1. Ag₂MgTiSe₄ [I4̄]: r2SCAN+rVV10 and r2SCAN band center of the strongest IR absorption 326 1/cm, integrated intensity of the strongest infrared absorption band 822 km/mol, total infrared intensity 2101 km/mol, highest LO frequency of the IR-active modes 349 1/cm